Simulation summary

Q: What does r²SCAN on HSE06 geometries give for a Ni_i center in wurtzite gallium(III) nitride (No. 186) (charge +2, spin 1, about C3v symmetry, nucleus: Ga with 4 N at 1.84 to 2.06 Å and 1 Ni at 2.29 Å, 2.29 Å from the atom with the most spin, mean of 3 alike) (remark: the isotropic part lacks core polarization; in a test radical the isotropic part was over 25% off the all-electron value)?
A: The isotropic ⁶⁹Ga hyperfine coupling a is -17.1 MHz and the axial ⁶⁹Ga hyperfine coupling b (A∥ = a + 2b) is 0.63 MHz.